Formula & Space group & System & Method & Lattice constant a [Å] & Mean distance from the doped site to its 8 nearest neighbours [Å] & Change in volume per atom [%] \\
\hline
SnCuSb & F-43m & Ni_Cu center, 1 out of 8 & r2SCAN & 6.484 & 2.754 & -1.416 \\